Calculations on monoclinic TiNbO4(010) in Cm (outermost layer O, subsurface 2 O) with r²SCAN yield an outer atoms move out from slab middle (O) of -0.15 Å.
Calculations on a (100)-oriented surface of orthorhombic BaBiO(BO3) in Pnma (outermost layer BiO3B, subsurface O) with r²SCAN yield an outer atoms move out from slab middle (B) of -0.26 Å and an outer atoms move out from slab middle (Bi) of 0.04 Å.
Calculations on the (112) surface of BaMgZn2Al in I-4m2 (ending in Zn over BaMgAl) with r²SCAN yield an outer atoms move out from slab middle (Zn) of -0.49 Å.
With r²SCAN, we obtain for tetragonal Ca3ZnO4(111) in P4/mmm (outermost layer half a plane of CaO, subsurface CaO and ZnO) an outer atoms move out from slab middle (Ca) of 0.07 Å and an outer atoms move out from slab middle (O) of 0.06 Å.
Calculations on the (101) surface of CaWO4 in I41/a (ending in CaO over O) with r²SCAN yield an outer atoms move out from slab middle (O) of 0.16 Å and an outer atoms move out from slab middle (Ca) of -0.30 Å.
Calculations on Ruddlesden-Popper Ca2MnO4(101) in I4_1/acd (outermost layer O, subsurface CaO and Mn) with r2SCAN+U yield an outer atoms move out from slab middle (O) of -0.04 Å.
With r²SCAN, we obtain for the (001) surface of Cu3AlSe4 in I-42m (ending in half a plane of Cu over 2 Se) an outer atoms move out from slab middle (Cu) of -2.31 Å.
Calculations on the (101) surface of SrPt2Ge2 in P4/nmm (ending in half a plane of Sr over PtGe) with r²SCAN yield an outer atoms move out from slab middle (Sr) of -0.19 Å.